[DFT (r2SCAN)] Pt4SiGe (space group Cmmm), neutral Pt-on-Si antisite, 24-atom cell, from the pure elements (remark: doubtful: it includes the strain energy of another functional's geometry): formation energy = 3.02 eV
[DFT (r2SCAN)] K3TaO8 (space group I-42m), Rb substituting for K (4-fold site), 1 in 6: calculated widest band gap in the vicinity of the Fermi level = 3.940 eV, calculated occupied-unoccupied gap = 3.940 eV